Within hybrid DFT (HSE06), SrSiO3 (space group Pm-3m) (under 10 GPa) is found to have a calculated E_g^dir of 6.096 eV.

Within HSE06+D3(BJ), CeOHI (space group R-3m) is found to have a calculated E_g^dir of 1.782 eV, a m_h* (harmonic average over directions) of 1.026 m_e, a G_Hill of 34.88 GPa, a Hill-averaged Young's modulus of 86.46 GPa, an elastic stiffness c11 of 168.4 GPa and an elastic stiffness c12 of 35.00 GPa.

YIn2ScN4 (space group Pm) was studied in DFT (LDA), where its calculated E_g^dir equals 1.147 eV.

As measured, unstrained BeO (P63mc) has a band gap of 10.6 eV. alpha-BeO (under uniaxial strain of +2% in the [1-100] direction) was studied in HISS, where its calculated E_g^dir equals 10.67 eV.

Within DFT (r2SCAN), ScAgS2 (space group P-3m1) (same cell size and shape as ScAgSe2) is found to have a calculated E_g^dir of 1.964 eV.

Within hybrid DFT (HSE06), PbPtO4 (space group I41md) (same cell size and shape as SnPtO4) is found to have a calculated E_g^dir of 2.505 eV.

In the lab, unstrained In2S3 (β, I41/amd) shows a smallest direct gap of 2.03 eV (300 K, optical). ε-In2S3 ((11-20) biaxial strain, ε_∥ = -3%, ε_⊥ = 0) was studied in hybrid DFT (HSE06), where its calculated E_g^dir equals 2.172 eV, its energy difference ΔE with respect to the unstrained lattice equals 24.80 meV atom⁻¹ and its mean biaxial stress (tension positive) equals -6.400 GPa.

Li2ScBiTe4 (space group P2/m) (same cell size and shape as Li2YBiTe4) was studied in SCAN, where its calculated E_g^dir equals 1.509 eV.

Mg2SeTe (space group I-42d) (-0.75% (100) biaxial strain) was studied in GLLB-SC, where its calculated E_g^dir equals 4.483 eV.

YGa3N4 (space group I-42m) was studied in hybrid DFT (HSE06), where its calculated E_g^dir equals 3.163 eV.

YTlSSe (space group P-6m2) was studied in B1WC, where its calculated E_g^dir equals 3.106 eV.

Within DFT (PBEsol), CsZnCuSe2 (space group Cmme) is found to have a calculated E_g^dir of 2.004 eV.